DFT results

* V4W3Al (Im-3m, no. 229): r2SCAN width of the hyperbolic energy window 0.00 eV, chroma C* 5, CIE L* 78, colour coordinate a* 5, b* color value (+ yellow, − blue) 0.0, lowest plasma energy Ep over electric-field directions 4.52 eV
* Tm2Ir3Ga9 (Cmcm, no. 63): r2SCAN width of the hyperbolic energy window 0.00 eV, chroma C* 1, CIE L* 76, colour coordinate a* -1, b* color value (+ yellow, − blue) -1, lowest plasma energy Ep over electric-field directions 2.82 eV
* BaMg11Au (C2/m): r2SCAN width of the hyperbolic energy window 0.00 eV, chroma C* 0.7, CIE L* 91, colour coordinate a* 0.00, b* color value (+ yellow, − blue) 1, lowest plasma energy Ep over electric-field directions 3.83 eV
* Ta3SiN4 (Pm-3m): r2SCAN width of the hyperbolic energy window 0.00 eV, chroma C* 6, CIE L* 87, colour coordinate a* 1, b* color value (+ yellow, − blue) 6, lowest plasma energy Ep over electric-field directions 8.97 eV
* Ti3VC4 (Cmmm, no. 65): r2SCAN width of the hyperbolic energy window 0.00 eV, chroma C* 2, CIE L* 76, colour coordinate a* 0.00, b* color value (+ yellow, − blue) -2, lowest plasma energy Ep over electric-field directions 4.51 eV
* Sc4CoZn3 (P4/mmm, no. 123): r2SCAN width of the hyperbolic energy window 0.00 eV, chroma C* 1, CIE L* 72.1, colour coordinate a* 1, b* color value (+ yellow, − blue) -1, lowest plasma energy Ep over electric-field directions 2.49 eV
* HoNiSb2 (P4/nmm, no. 129): r2SCAN width of the hyperbolic energy window 0.00 eV, chroma C* 12, CIE L* 72, colour coordinate a* 6, b* color value (+ yellow, − blue) -10, lowest plasma energy Ep over electric-field directions 2.65 eV
* FeB (iron monoboride) (Cmcm, no. 63): r2SCAN width of the hyperbolic energy window 0.00 eV, chroma C* 2, CIE L* 74, colour coordinate a* 2, b* color value (+ yellow, − blue) 1, lowest plasma energy Ep over electric-field directions 4.92 eV
* Pr2TeS (R3m): r²SCAN+rVV10 width of the hyperbolic energy window 0.00 eV, chroma C* 28, CIE L* 66, colour coordinate a* 18, b* color value (+ yellow, − blue) 20.9, solar absorptance of a flat surface 53 %
* Fe5Al6 (I4/mmm, no. 139): r2SCAN width of the hyperbolic energy window 0.21 eV, chroma C* 4, CIE L* 73, colour coordinate a* 2, b* color value (+ yellow, − blue) 3, lowest plasma energy Ep over electric-field directions 0.69 eV
* Ta5W3 (P4/mmm): r²SCAN+rVV10 width of the hyperbolic energy window 0.00 eV, chroma C* 2, CIE L* 77, colour coordinate a* -1, b* color value (+ yellow, − blue) 2, lowest plasma energy Ep over electric-field directions 5.65 eV
* Ba2Au7In12 (P-6, no. 174): r2SCAN width of the hyperbolic energy window 0.00 eV, chroma C* 2, CIE L* 87, colour coordinate a* 1, b* color value (+ yellow, − blue) 1, lowest plasma energy Ep over electric-field directions 3.17 eV
* La2Pd4GaGe3 (P-4m2, no. 115): r2SCAN width of the hyperbolic energy window 0.00 eV, chroma C* 11, CIE L* 76, colour coordinate a* 1, b* color value (+ yellow, − blue) 11, lowest plasma energy Ep over electric-field directions 3.07 eV
* Hg4TeSe2S (I-42m, no. 121): r²SCAN+rVV10 width of the hyperbolic energy window 0.00 eV, chroma C* 5, CIE L* 66, colour coordinate a* -3, b* color value (+ yellow, − blue) 4.2, solar absorptance of a flat surface 68 %
* La3Nb2N6 (I4/mmm, no. 139): r2SCAN width of the hyperbolic energy window 0.70 eV, chroma C* 7, CIE L* 62, colour coordinate a* -6, b* color value (+ yellow, − blue) -1, lowest plasma energy Ep over electric-field directions 0.44 eV
* LiRhPb4 (I4/mcm, no. 140): r²SCAN+rVV10 width of the hyperbolic energy window 0.00 eV, chroma C* 2, CIE L* 82, colour coordinate a* 2, b* color value (+ yellow, − blue) 0.0, lowest plasma energy Ep over electric-field directions 3.39 eV